DFT results

Calculations on Bi2Ba4PN in #38 with DFT (PBEsol) yield an enthalpy of formation of -0.81 eV/atom.